Computed values

compound, space group, system, functional, remark, result
t-ZrO2:Ba (P42/nmc) with 3.12% Ba on the cation sublattice and 1.56% charge-compensating V_O on the O sublattice, -, "epitaxially strained to the (001) plane of the polar phase at -3% biaxial strain, in its own lowest-energy orientation, single Zr31BaO63 SQS", r2SCAN+rVV10, -, "crystal volume per cation-sublattice site 33.24 Å^3; (σxx + σyy)/2 with z along the plane normal, tensile positive -9.3 GPa"
"OH adsorbed on bare NiSi(010), in the setting Pnma, whose b is the shortest axis", -, "coverage 0.89 per nm², intact", RPA@PBEsol//r2SCAN+rVV10, "not checked against measurements; the thin slab distorts; the surface is metastable, as it has a lower form", Ead (negative values indicate attraction to the surface) -4.07 eV
Lu5Ni2In4, Pbam, "r2SCAN structure, axes c < a < b", r2SCAN + spin-orbit coupling + Boltzmann transport with a constant mean free path, the same calculation in r2SCAN missed its lab check; so anisotropic that a polycrystal's value can lie far from the mean, "ordinary RH at 295 K (H ∥ a, low-field limit, negative if electron-like) -1.83 ×10⁻¹⁰ m³/C; ordinary RH at 295 K (H ∥ b, low-field limit, negative if electron-like) 1.16 ×10⁻¹⁰ m³/C; ordinary weak-field Hall coefficient at 295 K with the field along the c axis (negative for electron-like carriers) -9.95 ×10⁻¹⁰ m³/C; ordinary Hall coefficient R0 in the weak-field limit at 295 K, averaged over directions (negative for electron-like carriers) -3.54 ×10⁻¹⁰ m³/C"
the gas-phase ion-pair formation e⁻ + ReO3F → ReO3⁺ + F⁻ + e⁻, -, -, CCSD(T)//ωB97X-D3(BJ), not checked against measurements; some of this molecule's thresholds have a large triples correction, minimum energy thermochemically required for the reaction at 0 K 12.44 eV
"InGaZnO4 (amorphous, quench rate = 3 K/ps)", -, "O atom (bonded to 1 In and 2 Ga; to 2 In and 2 Ga without the defect; 3.16 Å from the defect) at an O vacancy holding two H (charge 0; as two H on metals; the missing O was bonded to 3 Ga; nearest metals Ga at 1.6 Å, Ga at 2.1 Å, Ga at 2.8 Å, Ga at 2.9 Å and Zn at 3.3 Å)", r²SCAN, such values missed their lab check; a learned potential made the glass; includes a lasting rearrangement of the glass, electric quadrupole coupling constant C_Q of the O-17 nucleus 3.68 MHz; asymmetry ηQ of the quadrupole coupling tensor 0.46
amorphous indium gallium zinc oxide with an atomic ratio of In:Ga:Zn = 3:1:1, -, "Zn atom (bonded to 4 O; 2.98 Å from the defect) at interstitial H (charge -1; as H on metal; nearest metals In at 1.9 Å, In at 1.9 Å, Ga at 2.7 Å, Zn at 3.0 Å and Zn at 3.0 Å)", r²SCAN, "such values missed their lab check; a learned potential made the glass; usually not the lowest form at this charge; includes a lasting rearrangement of the glass; the sign means little, as η is near 1", C_Q(⁶⁷Zn) -25.2 MHz; asymmetry ηQ of the quadrupole coupling tensor 0.98
Au(111) whose terrace holds 3.4 F atoms per nm², -, "etch step *AuF2 + *F → AuF3(g) (the Au is an adatom, and takes F from the terrace), cell area 1.16 nm²", transition-state theory on RPBE//r2SCAN+rVV10, not checked against measurements; a higher saddle may lie on the way; the products lie above the transition state, decimal logarithm of the rate constant for surmounting the barrier (s⁻¹) at T = 25 °C -0.1; decimal logarithm of the rate constant for surmounting the barrier (s⁻¹) at T = 250 °C 5.1; decimal logarithm of the rate constant for surmounting the barrier (s⁻¹) at T = 600 °C 7.8
one sulfur atom per cell adsorbed on Si-terminated fluorite CoSi2(111), -, "as-cut d12 = 0.77 Å, second layer (Co), 147 Å² surface cell", r²SCAN, -, "average Co-S bonding distance, added atoms to substrate atoms 2.26 angstrom; average Si-S bonding distance, added atoms to substrate atoms 2.31 angstrom"
the reaction H2O* → OH* + H* on Al/Sc-terminated Al3Sc(111), -, -, optB88-vdW//rev-vdW-DF2, not checked against measurements, reaction energy with each species adsorbed separately -1.26 eV
"PtSi(011) surface step from PtCl2(CO)2* + H* to PtCl(CO)2* + HCl* (terminating layer Si, crystal axes b < a < c)", -, -, harmonic transition-state theory on r2SCAN+rVV10//rev-vdW-DF2, the same calculation in rev-vdW-DF2 missed its lab check on barriers; a pose with a barely broken bond is lower; further bonds break past the saddle, "log10 of the forward rate coefficient in s⁻¹ per surface site at 200 °C, for unit coverages of the reactants 3.9; log10 of the forward rate coefficient in s⁻¹ per surface site at 300 °C, for unit coverages of the reactants 5.5; log10 of the forward rate coefficient in s⁻¹ per surface site at 400 °C, for unit coverages of the reactants 6.7"
fragmentation of gaseous SeO2(OH) into SeO2 and OH⁻ upon electron capture, -, -, r2SCAN-D4//ωB97X-D3(BJ), not checked against measurements, minimum energy thermochemically required for the reaction at 0 K -0.40 eV
one selenium atom on defect-free free-standing hexagonal bilayer SiO2, -, at the penetration transition state, r2SCAN+rVV10, within the noise, "harmonic wavenumber of the guest with the sheet held still (3rd highest mode, negative if imaginary) -44 cm-1"